WC run on La2BiO2 in I4/mmm, -1.6% biaxial strain in the (001) plane finished: density of states within about 0.2 eV of the Fermi level = 0.155 states/eV per atom
r²SCAN run on HfTaNi4Si4 in Cmmm, under 5 GPa pressure finished: density of states within about 0.2 eV of the Fermi level = 0.513 states/eV per atom